First-principles data

According to r2SCAN+rVV10, the band of the Mo-Cl stretch of Cl bonded to Mo and W (one mode per cell) at the reacting site after the step MoCl4* → MoCl3* + Cl* (earlier: MoCl5 dissociates at its bond to Cl) on bare (110)-oriented W (cell area 1.1 nm²) (remark: such values missed their lab check in r2SCAN+rVV10; the product may have lower forms) has a harm. freq. of 319 cm-1.

According to r2SCAN+rVV10, the band of the Si-O stretch of OH bonded to Si (mixed with the motion of the slab's own bonds; the higher in wavenumber of 2 such; one mode per cell) at the reacting site after the step O-H* + SiH3(NiPr2) → O-SiH3* + HNiPr2 on hydroxylated (101) face of α-cristobalite SiO$_2$ with 4.9 OH nm⁻² present as single silanols (cell area 1.6 nm²) (remark: such values missed their lab check in r2SCAN+rVV10; the product may have lower forms) has a harm. freq. of 981 cm-1 and a harmonic wavenumber ν̃ of the deuterated analogue (D instead of H) of 953 cm-1.

According to PBEsol at r2SCAN's lattice, the O–O complex (O$_\text{i}$–O$_\text{i}$) in HZO (space group Pc) (polar orthorhombic phase, Hf and Zr in alternate (001) planes, charge 0, at a 3-fold site of O, C1 symmetry, local vibrational mode: the 2nd highest of 2, mainly a stretch of O-O) (remark: its lab check passed, but had no case like this; the structure may be metastable in r2SCAN) has a harm. freq. of 899 cm-1.

At the DFT (PBEsol) level, the band of the symmetric C-H stretch of CH3 bonded to Pt (one mode per cell) at the reacting site after the step Pt(MeCp)Me3 → Pt(MeCp)Me2* + Me* on bare (110)-oriented Mo (cell area 1.1 nm²) (remark: such values missed their lab check in r2SCAN+rVV10; other bonds also changed, which the equation doesn't show; the product may have lower forms) shows a harm. freq. of 2924 cm-1.